Calculated properties

DFT-r2SCAN gives Pb2CGe [P-4m2] a mean density of states in a window of roughly ±0.2 eV centred on E_F of 0.275 states/eV per atom, an average electron speed at the Fermi level of 4.374 10⁵ m/s, a G_VRH of 19.93 GPa, an E_Hill of 53.66 GPa, a c11 of 75.54 GPa and a c12 of 53.33 GPa.
optB86b-vdW gives a 2D sheet of ordered SnS0.5SeTe0.5 a theoretical E_gap of 0.0 eV.
vdW-DF-C09 gives MoSSe [P-6m2] (+2% (0001) biaxial strain) a mean atomic volume of 19 Å3/atom.
GW (G0W0@PBE) predicts that SnPtS4 [P2/m] (biaxially strained by +1% in the (100) plane, cell otherwise fixed) has a theoretical E_gap of 1.4 eV.
SevenNet-l3i5 (machine-learned potential) gives LaPd2Si2 [I4/mmm] a mean atomic volume of 19 Å3/atom.
vdW-DF gives CoCu [P-6m2] (+0.8% (10-10) biaxial strain) a mean density of states in a window of roughly ±0.2 eV centred on E_F of 0.986 states/eV per atom, an average electron speed at the Fermi level of 3.278 10⁵ m/s, a spin polarization P close to the Fermi level of -66.55 % and a largest atomic spin magnetic moment of 1.595 μ_B.
DFT-PBEsol predicts that KInSn [F-43m] has a mean atomic volume of 32 Å3/atom.
In experiments on Si3N4 (amorphous), the electron mass is 0.5 m_e (film, approximate value). DFT-PBEsol predicts that alpha-Si3N4 (-1.5% (0001) biaxial strain) has an electron effective mass of 0.69 m0.